Q: What does rev-vdW-DF2 give for the reaction Ru(acac)3* → Ru(CH3C(O)CHC(CH2)O)(acac)2* + H* on Ru(10-15) precovered with 5.9 Si per nm² (1.69 nm² cell, acac: acetylacetonate) (remark: this method missed its lab check on clean surfaces' barriers)?
A: The forward activation barrier from the adsorbed reactant is 0.35 eV and the energy of the activated complex relative to the reactant in the gas phase is -1.53 eV.